Sn3Ge3STe5 (P1), neutral Sn vacancy (next to 6 Te), 24-atom cell | r2SCAN meta-GGA | computed largest gap near EF: 0.403 eV | computed E_gap (HOMO-LUMO): 0.000 eV
Sr3GeN3 (R-3, rhombohedral) | r2SCAN meta-GGA | computed largest gap near EF: 0.669 eV | computed E_gap (HOMO-LUMO): 0.472 eV
Ag2AlBS4 (I-4, tetragonal), Ga_B defect, 1 in 5 | DFT (PBEsol) | computed largest gap near EF: 1.900 eV | computed E_gap (HOMO-LUMO): 1.900 eV
K2TiS3 (C2/c), Hf substituting for Ti, 1 in 4 | revPBE0 | computed largest gap near EF: 3.051 eV | computed E_gap (HOMO-LUMO): 3.051 eV
GeSi7 (Pmma, orthorhombic), Ge_Si^{0} defect (site 2 of 5), 32-atom cell | DFT (PBEsol) | computed largest gap near EF: 0.372 eV | computed E_gap (HOMO-LUMO): 0.372 eV
Ba3Hf2ZrO9 (barium hafnium zirconium oxide) (P-3m1, trigonal), N_O defect (next to 1 Hf and 1 Zr), 1 in 18 | N12-SX (remark: doubtful: the run may have ended in a false, metastable or unconverged electronic or spin state) | computed largest gap near EF: 2.520 eV | computed E_gap (HOMO-LUMO): 0.000 eV | maximum spin magnetic moment on a single atom: 0.618 μB
chalcopyrite MgGeP2 | HISS | computed largest gap near EF: 2.367 eV | computed E_gap (HOMO-LUMO): 2.367 eV; vs experimental value: MgGeP2 (sphalerite, F-43m): band gap 2.0 eV
Mg2AgGaSe4 (magnesium silver gallium selenide) (I-42m, tetragonal), Pt_Ag defect, 1 in 8 | LC-ωPBE | computed largest gap near EF: 6.339 eV | computed E_gap (HOMO-LUMO): 6.339 eV | total spin moment per cell: 1 μB | maximum spin magnetic moment on a single atom: 0.663 μB
MgCdZn2Te4 (magnesium cadmium zinc telluride) (Amm2, orthorhombic), Al_Zn defect, 1 in 8 | r2SCAN+SOC | computed largest gap near EF: 1.342 eV | computed E_gap (HOMO-LUMO): 0.000 eV
CuWO4 (P21/c), Ta substituting for W, 1 in 4 | HSE06 hybrid DFT (remark: not the ground state) | computed largest gap near EF: 0.842 eV | computed E_gap (HOMO-LUMO): 0.842 eV | total spin moment per cell: 5 μB | maximum spin magnetic moment on a single atom: 1.084 μB; vs experimental value: CuWO4 (phase not stated): band gap 2.3 eV (approximate, n-type)
Mg2Zn3SSe4 (R3m, rhombohedral), Va_S^{0} defect, 40-atom cell | r2SCAN+D3(BJ) | computed largest gap near EF: 1.960 eV | computed E_gap (HOMO-LUMO): 1.960 eV
Ruddlesden–Popper Sr3Ti2O7 (I4/mmm), W substituting for Sr (12-fold site), 1 in 12 | DD-r2SCANH (remark: doubtful: the moment doesn't fit the electron count, so bands are partly filled on this k-mesh) | computed largest gap near EF: 2.098 eV | computed E_gap (HOMO-LUMO): 0.000 eV | total spin moment per cell: 3 μB | maximum spin magnetic moment on a single atom: 1.668 μB; vs experimental value: undoped Sr3Ti2O7 (layered perovskite, I4/mmm): band gap 3.2 eV
Li3CuCl4 (lithium copper chloride) (R3m, rhombohedral) | TASK | computed largest gap near EF: 3.152 eV | computed E_gap (HOMO-LUMO): 3.152 eV
Cs2PoI6 (Fm-3m, cubic), Ta_Po defect, 1 in 4 | BEEF-vdW | computed largest gap near EF: 1.576 eV | computed E_gap (HOMO-LUMO): 0.000 eV
Sr4SSe3 (P2/c, monoclinic), Sb_Se defect (site 3 of 3), 1 in 12 | GW (G0W0 from r2SCAN) | computed largest gap near EF: 1.266 eV | computed E_gap (HOMO-LUMO): 1.143 eV
HfTaS2Se2, Sb_Hf defect in a sheet, 1 in 6 | HSE06 hybrid DFT | computed largest gap near EF: 0.415 eV